First-principles data

crystal & system & theory & remark & solute segregation energy to the energetically preferred site from a substitutional site in bulk IrAl (negative if bound) [eV] \\
\hline
Ir_Al at the Σ5 (310)[001] STGB of CsCl-type IrAl & 1 antisite/0.85 nm² & r2SCAN & not checked against measurements & -1.76 \\